Computed values

* Li₄Mg₂GaAl (P4̄m2, #115), species: O2: DFT (r2SCAN) energy given off on taking up O2 11.88 eV per molecule, mass that the first step takes up as O2 18.5 %